| Crystal | Space group | System | Functional | Remark | net reaction energy per atom removed [eV] |
|---|---|---|---|---|---|
| NiCl2(10-14) | - | reaction Ni* + 2 Cl* + 2 HCOOH(g) → Ni vacancy + Ni(HCOO)2(g) + 2 HCl(g) at a top Ni atom (originally bonded to 5 Cl), 1.44 nm² cell | rev-vdW-DF2//r2SCAN+rVV10 | r2SCAN+rVV10 missed its lab check on which materials etch; another spin state is close in energy | 3.42 |
| β-ZrF4(100) | - | reaction Zr* + 4 F* + 2 SiH4(g) → Zr vacancy + ZrH2F2(g) + 2 SiH3F(g) at a top Zr atom (originally bonded to 6 F), 1.54 nm² cell | RPBE//r2SCAN+rVV10 | r2SCAN+rVV10 missed its lab check on which materials etch | 3.05 |
| BaF₂ surface with (111) orientation | - | reaction Ba* + 2 F* + Sn(acac)2(g) → Ba vacancy + BaF(acac)(g) + SnF(acac)(g) at a top Ba atom (originally bonded to 7 F), 1.48 nm² surface cell | r2SCAN+rVV10 | this method missed its lab check on which materials etch | 5.50 |
| (0001) surface of fluorinated α-Al₂O₃, 15.3 F atoms/nm² | - | reaction Al* + 3 F* + 2 H2(g) → Al vacancy + AlH2F(g) + 2 HF(g) at a top Al atom (originally bonded to 3 O and 3 F), 1.37 nm² surface cell | ωB97M-V//r2SCAN+rVV10 | r2SCAN+rVV10 missed its lab check on which materials etch | 7.93 |
| fluorinated monoclinic HfO2(-111), with 18.3 F per nm² | - | reaction Hf* + 4 F* + Si(CH3)3(OCH3)(g) → Hf vacancy + HfF3(OCH3)(g) + SiF(CH3)3(g) at a top Hf atom (originally bonded to already come out onto the surface, 6.3 Å from its site, and has 6 F), in a rebuilt form of the surface, 1.31 nm² cell | RPBE//r2SCAN+rVV10 | r2SCAN+rVV10 missed its lab check on which materials etch; the surface has many rebuilt forms, and lower ones may exist; the surface is metastable, as it has a lower form | 0.84 |
| ZnO bulk | P63mc | etch reaction ZnO(s) + 2 HCOOH(g) → Zn(HCOO)2(g) + H2O(g) | ωB97M-V//r2SCAN+rVV10 | only r2SCAN+rVV10 has a lab check's verdict | 0.87 |
| MgO bulk | Fm-3m | etch reaction MgO(s) + 2 HCl(g) + 2 CO(g) → MgCl2(CO)2(g) + H2O(g) | HSE06-D3(BJ)//r2SCAN+rVV10 | only r2SCAN+rVV10 has a lab check's verdict | 0.77 |
| AlF₃ bulk | R-3c | etch reaction AlF3(s) + CH3CN(g) → AlF3(CH3CN)(g) | r2SCAN+rVV10 | - | 1.93 |
| a-HfF₄ | - | reaction Hf* + 4 F* + 2 HNMe2(g) → Hf vacancy + HfF2(NMe2)2(g) + 2 HF(g) at a top Hf atom (originally bonded to 6 F), 1.39 nm² surface cell | rev-vdW-DF2//r2SCAN+rVV10 | r2SCAN+rVV10 missed its lab check on which materials etch; one site of one small amorphous model | 4.39 |
| fluorinated (111) surface of cubic bixbyite In₂O₃, 3.4 F atoms/nm² | - | reaction In* + 3 F* + 2 H(Me2amd)(g) → In vacancy + InF(Me2amd)2(g) + 2 HF(g) (Me2amd = N,N'-dimethylacetamidinate) at a top In atom (originally bonded to 3 O and 3 F), 1.78 nm² surface cell | RPBE//r2SCAN+rVV10 | r2SCAN+rVV10 missed its lab check on which materials etch | 3.55 |
| YF₃ bulk | Pnma | etch reaction YF3(s) + C2H6(g) → YF2(C2H5)(g) + HF(g) | rev-vdW-DF2//r2SCAN+rVV10 | only r2SCAN+rVV10 has a lab check's verdict | 6.76 |
| 5-fold site on the GaF₃(011̄2) surface | - | reaction Ga* + 3 F* + 2 pyridine(g) → Ga vacancy + GaF3(py)2(g) (py = pyridine) at a top Ga atom (originally bonded to 5 F), 2.01 nm² surface cell | r2SCAN+rVV10 | not checked against measurements | 1.96 |
| δ-ZnCl2(100) | - | reaction Zn* + 2 Cl* + CO(g) → Zn vacancy + ZnCl2(CO)(g) at a top Zn atom (originally bonded to 4 Cl), 1.82 nm² cell | r2SCAN+rVV10 | not checked against measurements | 2.36 |
| CuCl₂ surface with (001) orientation | - | reaction Cu* + 2 Cl* + 2 CH4(g) → Cu vacancy + Cu(CH3)2(g) + 2 HCl(g) at a top Cu atom (originally bonded to 4 Cl), 1.67 nm² surface cell | r2SCAN+rVV10 | this method missed its lab check on which materials etch; a lower magnetic state may exist | 6.70 |
| SrF₂ surface with (111) orientation | - | reaction Sr* + 2 F* + 2 Hacac(g) → Sr vacancy + Sr(acac)2(g) + 2 HF(g) at a top Sr atom (originally bonded to 7 F), 1.29 nm² surface cell | ωB97M-V//r2SCAN+rVV10 | r2SCAN+rVV10 missed its lab check on which materials etch | 5.71 |
| InF₃ bulk | R-3c | etch reaction InF3(s) + 2 CH3OH(g) → InF(OCH3)2(g) + 2 HF(g) | r2SCAN+rVV10 | - | 4.28 |
| MgCl₂ bulk | R-3m | etch reaction MgCl2(s) + H2O(g) → MgCl(OH)(g) + HCl(g) | r2SCAN+rVV10 | - | 3.57 |
| LaCl₃ bulk | P63/m | etch reaction LaCl3(s) + Hacac(g) → LaCl2(acac)(g) + HCl(g) | HSE06-D3(BJ)//r2SCAN+rVV10 | only r2SCAN+rVV10 has a lab check's verdict | 3.03 |
| (110) ZnF₂ with one additional ZnF₂ unit | - | reaction Zn* + 2 F* + 2 Hacac(g) → Zn(acac)2(g) + 2 HF(g) at the added Zn atom (originally bonded to 5 F), 1.65 nm² surface cell | RPBE//r2SCAN+rVV10 | r2SCAN+rVV10 missed its lab check on which materials etch | 0.20 |
| fluorinated anatase TiO₂(101), with 10.3 F per nm² | - | reaction Ti* + 4 F* + 2 SiCl4(g) → Ti vacancy + TiF2Cl2(g) + 2 SiFCl3(g) at a top Ti atom (originally bonded to 4 O and 2 F), 1.16 nm² surface cell | rev-vdW-DF2//r2SCAN+rVV10 | r2SCAN+rVV10 missed its lab check on which materials etch | 2.38 |
| 5-fold site on the ScF₃(100) surface | - | reaction Sc* + 3 F* + 3 SiI4(g) → Sc vacancy + ScI3(g) + 3 SiFI3(g) at a top Sc atom (originally bonded to 5 F), 1.62 nm² surface cell | HSE06-D3(BJ)//r2SCAN+rVV10 | r2SCAN+rVV10 missed its lab check on which materials etch; the vacancy's form may be peculiar to r2SCAN+rVV10 | 5.06 |
| F-terminated m-HfO₂(1̄11) (18.3 F nm⁻²) | - | reaction Hf* + 4 F* + 2 pyridine(g) → Hf vacancy + HfF4(py)2(g) (py = pyridine) at a top Hf atom (originally bonded to already come out onto the surface, 6.3 Å from its site, and has 6 F), 1.31 nm² supercell with the surface rebuilt | RPBE//r2SCAN+rVV10 | not checked against measurements; the surface has many rebuilt forms, and lower ones may exist; the surface is metastable, as it has a lower form | -0.13 |
| bulk CoCl2 | R-3m | etch reaction CoCl2(s) + HI(g) → CoClI(g) + HCl(g) | r2SCAN+rVV10 | - | 2.12 |
| NiO bulk | Fm-3m | etch reaction NiO(s) + 2 Hacnac(g) → Ni(acnac)2(g) + H2O(g) (acnac = 4-iminopent-2-en-2-olate) | rev-vdW-DF2//r2SCAN+rVV10 | only r2SCAN+rVV10 has a lab check's verdict | -0.75 |